{"compound": "Sr2InAu3Sn4", "space_group": "P-4m2", "method": "DFT (r2SCAN)", "crystallographic density Dx [g/cm3]": 8.738, "average nearest-neighbor distance ⟨dNN⟩ [Å]": 2.915, "mean separation ⟨d⟩ between tin and its 4 closest neighbors [Å]": 2.833}
{"compound": "La2YIn3Se6", "space_group": "C2/m", "method": "PET-OMAD-S (machine-learned potential)", "transverse elastic wave velocity in the polycrystal [km/s]": 1.653, "elastic Debye temperature θD [K]": 179.4}
{"compound": "RuCo4Si5", "space_group": "P4/mmm", "method": "PET-OMat-S (machine-learned potential)", "remark": "without LO-TO splitting", "highest optical phonon frequency at Γ [cm-1]": 432}
{"compound": "CsMgZn3As3", "space_group": "Pmm2", "method": "DFT (r2SCAN)", "unit-cell parameter a [Å]": 4.197, "lattice constant b [Å]": 4.283, "length of lattice vector c [Å]": 10.72, "crystallographic density Dx [g/cm3]": 4.981, "average nearest-neighbor distance ⟨dNN⟩ [Å]": 2.688, "mean separation ⟨d⟩ between arsenic and its 4 closest neighbors [Å]": 2.565}